Computed values

compound	system	theory	remark	lower bound on the transition state's imaginary frequency [cm-1]
amorphous SiO2 with 4.1 OH per nm²	reaction O-H* + O-SiMe2Cl* → (O)2SiMe2* + HCl (later ligand exchange; following O-H* + SiMe2Cl2 → O-SiMe2Cl* + HCl; the grafted Si is bonded to one O of the surface), 1.45 nm² cell	r2SCAN+rVV10	one patch of a glass that a learned potential made	97
Ge(110), with one H on each top Ge atom	etch step (*Ge)(*GeH)2Ge(OH) + H2O(g) + H2O(g) → (*Ge)(*GeH)Ge(OH)2 + *GeH2 + H2O(g) (H2O breaking the Ge-Ge chain bond, with a second H2O as the proton's relay), 1.36 nm² cell	r2SCAN+rVV10	-	706